First-principles data

crystal	symmetry	system	method	result
RhPt2Al2	C2/m	-	TM	electronic density of states near the Fermi level (within about 0.4 eV) 0.230 states/eV per atom
Ti2WAl3	P2/m	-	HSE12s+SOC	electronic density of states near the Fermi level (within about 0.4 eV) 0.506 states/eV per atom
Fe2Al	P-3m1	-	WC	electronic density of states near the Fermi level (within about 0.4 eV) 0.600 states/eV per atom; spin polarisation of the electronic states near the Fermi level -12.61 %; maximum site-projected spin moment 2.197 Bohr magnetons
Mg2CdTi3Ru3Ir3	Imm2	-	HSE06	electronic density of states near the Fermi level (within about 0.4 eV) 0.490 states/eV per atom; energy of mixing ΔE_mix (reference states: MgTiRuIr and CdTiRuIr, both in space group F-43m) -2.310 meV per atom
V3Pd2	I4/mmm	-	HSE06	electronic density of states near the Fermi level (within about 0.4 eV) 0.591 states/eV per atom
ordered LaAg3Al0.5Ga1.5	P-6m2	-	PBEsol	electronic density of states near the Fermi level (within about 0.4 eV) 0.582 states/eV per atom; Hill shear modulus 29.95 GPa; VRH-averaged elastic modulus E 80.90 GPa; elastic stiffness coefficient c11 116.7 GPa; elastic stiffness coefficient c12 71.67 GPa; elastic stiffness coefficient c13 74.26 GPa
WTiMo2Te8	Pmm2	at 0.5 GPa	HSE03+SOC	electronic density of states near the Fermi level (within about 0.4 eV) 0.349 states/eV per atom
Al5Sb3O3	Pmm2	-	r2SCAN	electronic density of states near the Fermi level (within about 0.4 eV) 0.083 states/eV per atom
hexagonal TaB2	-	-	HSE06	electronic density of states near the Fermi level (within about 0.4 eV) 0.285 states/eV per atom
Ta2WN3	P-62c	-	PBEsol	electronic density of states near the Fermi level (within about 0.4 eV) 0.381 states/eV per atom; Hill shear modulus 140.9 GPa; VRH-averaged elastic modulus E 370.6 GPa; elastic stiffness coefficient c11 483.2 GPa; elastic stiffness coefficient c12 273.2 GPa; elastic stiffness coefficient c13 216.2 GPa
Ta2HfSnSe8	C2/m	-	HSE06+D3(BJ)	electronic density of states near the Fermi level (within about 0.4 eV) 0.251 states/eV per atom
IrRhIn2	P4/mmm	-	optB88-vdW	electronic density of states near the Fermi level (within about 0.4 eV) 0.495 states/eV per atom; energy of mixing ΔE_mix (reference states: RhIn and IrIn, both in space group Pm-3m) -9.878 meV per atom
Zr8Pt2AgAu	I4/mmm	-	rev-vdW-DF2	electronic density of states near the Fermi level (within about 0.4 eV) 0.670 states/eV per atom
Si5C	P-6m2	-1% uniaxial strain along [1-100]	WC	electronic density of states near the Fermi level (within about 0.4 eV) 0.131 states/eV per atom
LaYSc2Sb2	Imma	-	rSCAN	electronic density of states near the Fermi level (within about 0.4 eV) 0.902 states/eV per atom
Zr3Ir6Fe2Co	C2/m	-	BEEF-vdW	electronic density of states near the Fermi level (within about 0.4 eV) 1.030 states/eV per atom; spin polarisation of the electronic states near the Fermi level -14.13 %; maximum site-projected spin moment 2.366 Bohr magnetons